Calculated properties

## TiNbAu [P4/nmm]
DFT-PBEsol results
heat of formation: -0.32 eV/atom

## MgHfGa$_{6}$ [P4/mmm]
optB86b-vdW results
heat of formation: -0.22 eV/atom

## Sc$_{3}$Hf$_{2}$ZrRu$_{6}$ [Immm]
r2SCAN+rVV10 results
heat of formation: -0.75 eV/atom

## Mg3CdSe4 [P-43m]
DFT-PBEsol results
heat of formation: -1.05 eV/atom

## LaYRu2Co2B4 [C222]
AM05 results
remark: doubtful: it includes the strain energy of another functional's geometry
heat of formation: -0.49 eV/atom

## ordered Rb$_{0.5}$K$_{0.5}$Se$_{3}$ [C2/m]
DFT (LDA) results
heat of formation: -0.35 eV/atom

## TiTa$_{2}$Nb$_{3}$C$_{3}$ [R3]
DFT-PBEsol results
heat of formation: -0.61 eV/atom

## AgAuSn [F-43m]
DFT-HSE06 results
heat of formation: -0.05 eV/atom

## RuRh$_{2}$Pt [I4/mmm]
DFT-r2SCAN results
heat of formation: -0.01 eV/atom

## CaAgAl$_{6}$ [P4/mmm]
DFT-PBEsol results
heat of formation: -0.13 eV/atom

## lithium tetraselenophosphate [Pmn2$_{1}$]
DFT-r2SCAN results
heat of formation: -0.90 eV/atom

## LaIr3Pt2 [P6/mmm]
DFT-PBEsol results
heat of formation: -0.46 eV/atom

## Ba$_{2}$ZnNAs [P2$_{1}$/m]
DFT-r2SCAN results
heat of formation: -0.94 eV/atom

## ZrNiAgAl [P-6m2]
DFT-PBEsol results
heat of formation: -0.37 eV/atom

## YAgZnAl$_{2}$ [I4mm]
DFT (LDA) results
heat of formation: -0.42 eV/atom

## EuIrCuZn [R3m]
MACE-MPA-0 (machine-learned potential) results
heat of formation: -0.26 eV/atom

## Ga$_{3}$BP$_{3}$Sb [Amm2]
MACE-MPA-0 (machine-learned potential) results
heat of formation: -0.02 eV/atom

## Na$_{2}$TaBiO$_{6}$ [Fm$\bar{3}$m]
MACE-MPA-0 (machine-learned potential) results
heat of formation: -1.96 eV/atom

## HfTa$_{2}$C$_{3}$ [P$\bar{3}$m1]
DFT (LDA) results
heat of formation: -0.58 eV/atom

## SrAlSi [Cmcm]
DFT-PBEsol results
heat of formation: -0.31 eV/atom

## SrCaAuSb [F$\bar{4}$3m]
DFT (LDA) results
heat of formation: -0.94 eV/atom

## HfScRh$_{2}$Cu$_{2}$Si$_{4}$ [C222]
r2SCAN+SOC results
heat of formation: -0.73 eV/atom

## Sr2ZnCuAs2 [P-6m2]
DFT-PBEsol results
heat of formation: -0.74 eV/atom

## MgLu$_{2}$SiO$_{6}$ [R$\bar{3}$]
DFT-HSE06 results
remark: doubtful: it includes the strain energy of another functional's geometry
heat of formation: -3.21 eV/atom

## Ni$_{3}$Sb [P6$_{3}$/mmc]
DFT-r2SCAN results
heat of formation: -0.08 eV/atom
experiment: Ni3Sb (δ, Pmmn): formation enthalpy -75.3 kJ/mol

## YRh$_{4}$CuGa$_{2}$ [P4/mmm]
DFT-r2SCAN results
heat of formation: -0.64 eV/atom

## ordered Hg$_{0.5}$Cd$_{0.5}$Se$_{0.75}$Te$_{0.25}$ [P$\bar{4}$m2]
DFT-HSE06 results
heat of formation: -0.51 eV/atom

## MgSn2S3 [I4/mmm]
DFT-HSE06 results
heat of formation: -0.70 eV/atom

## InMnP [P4/nmm]
r2SCAN+rVV10 results
remark: doubtful: it includes the strain energy of another functional's geometry
heat of formation: -0.02 eV/atom

## ordered AlTlTe$_{0.5}$Se$_{1.5}$ [P3m1]
optPBE-vdW results
heat of formation: -0.62 eV/atom

## Hf$_{4}$GaP [I422]
DFT-PBEsol results
heat of formation: -0.80 eV/atom

## YAlN$_{2}$ [P3m1]
DFT-r2SCAN results
heat of formation: -1.46 eV/atom